First-principles data

[MACE-MPA-0 (machine-learned potential)] tetragonal Sr2TiNbO6 (I4/m), uniaxial [100] strain of -1%: energy relative to the unstrained cell = 0.812 meV/atom, uniaxial stress, positive in tension = -2.042 GPa
[DFT (LDA)] InP, (110)-plane biaxial strain: +1.2%: energy relative to the unstrained cell = 3.012 meV/atom, mean in-plane stress, positive in tension = 1.618 GPa
[DFT-PBEsol] orthorhombic CdHgZnSe3 (Imm2), under uniaxial strain of -2.25% in the [100] direction, other dimensions fixed: energy relative to the unstrained cell = 3.826 meV/atom, uniaxial stress, positive in tension = -1.969 GPa
[DFT-PBEsol] tetragonal MgAl2S2Se2 (I41md), (001)-plane biaxial strain: +3.6%: energy relative to the unstrained cell = 11.04 meV/atom, mean in-plane stress, positive in tension = 2.358 GPa